Q: What does WC give for Ti4InN2S (P-6m2) (+2.4% biaxial strain parallel to (11-20), zero out-of-plane strain)?
A: The density of states N(E) averaged over approximately EF ± 0.2 eV is 0.574 states/eV per atom.

Task: estimate the r²SCAN result for VNbCo6 (P-6m2) (fixed VCrCo6 cell).
Answer: density of states N(E) averaged over approximately EF ± 0.2 eV 0.700 states/eV per atom

Q: What does r²SCAN give for ordered MnSi0.5Ge0.5 (P21) (+1.6% biaxial strain parallel to (001), zero out-of-plane strain)?
A: The density of states N(E) averaged over approximately EF ± 0.2 eV is 0.417 states/eV per atom, the spin polarization near the Fermi level is -16.46 % and the largest single-site spin moment (m_max) is 2.554 Bohr magnetons.

Task: estimate the r2SCAN+D3(BJ) result for TaMoN2 (P-6m2).
Answer: density of states N(E) averaged over approximately EF ± 0.2 eV 0.453 states/eV per atom and mean Fermi speed 4.749 10⁵ m/s

Task: estimate the r²SCAN result for MgZrCo2 (Fm-3m).
Answer: density of states N(E) averaged over approximately EF ± 0.2 eV 0.297 states/eV per atom, mean Fermi speed 3.338 10⁵ m/s, Hill-averaged shear modulus GH 83.05 GPa, aggregate Young's modulus Y (VRH) 208.9 GPa, C11 248.0 GPa and C12 91.83 GPa

Task: estimate the SCAN result for BaPtCdGa2 (I-4m2) (-1.5% [110] uniaxial strain).
Answer: density of states N(E) averaged over approximately EF ± 0.2 eV 0.604 states/eV per atom

Q: What does LDA give for LiYbAu2P2 (P-3m1) (remark: doubtful: differences from other cells or methods may come from unequal k-meshes, smearings or other settings)?
A: The density of states N(E) averaged over approximately EF ± 0.2 eV is 0.083 states/eV per atom.

Task: estimate the r2SCAN+rVV10 result for Y2O (P-3m1) (fixed Sc2O cell).
Answer: density of states N(E) averaged over approximately EF ± 0.2 eV 0.789 states/eV per atom and mean Fermi speed 2.578 10⁵ m/s

Task: estimate the PBEsol result for Nb3Pd4 (I4/mmm).
Answer: density of states N(E) averaged over approximately EF ± 0.2 eV 0.840 states/eV per atom

Task: estimate the vdW-DF-cx result for RhPt8 (I4/mmm) (-0.75% uniaxial strain along [001]).
Answer: density of states N(E) averaged over approximately EF ± 0.2 eV 1.898 states/eV per atom

Task: estimate the r2SCAN-L result for In3P2Sb (I4/mmm) (at 2 GPa).
Answer: density of states N(E) averaged over approximately EF ± 0.2 eV 0.514 states/eV per atom

Q: What does GAM give for Zr2Zn3Al3 (Pmmm) ((100) plane strained biaxially by +1.5%)?
A: The density of states N(E) averaged over approximately EF ± 0.2 eV is 0.319 states/eV per atom, the strain energy Es is 4.533 meV per atom and the mean in-plane stress (negative in compression) is 3.090 GPa.

Task: estimate the WC result for ordered LaAs0.8Sb0.2 (I4/mmm) (+1.5% biaxial strain parallel to (001), zero out-of-plane strain).
Answer: density of states N(E) averaged over approximately EF ± 0.2 eV 0.092 states/eV per atom

Q: What does PBEsol give for Lu3Pb7 (Cmmm)?
A: The density of states N(E) averaged over approximately EF ± 0.2 eV is 0.461 states/eV per atom, the Hill-averaged shear modulus GH is 20.95 GPa, the aggregate Young's modulus Y (VRH) is 56.07 GPa, the Poisson's ratio (Hill) is 0.338, the vL (polycrystal) is 2.649 km s⁻¹ and the vt (polycrystal) is 1.309 km s⁻¹.

Task: estimate the vdW-DF2 result for Cu2Ag (C2/m).
Answer: density of states N(E) averaged over approximately EF ± 0.2 eV 0.279 states/eV per atom

Task: estimate the HSE06 result for TaTi3P2 (I4mm) (remark: doubtful: the average over energy may be far from the value at the Fermi level itself, and can even change the other way).
Answer: density of states N(E) averaged over approximately EF ± 0.2 eV 0.378 states/eV per atom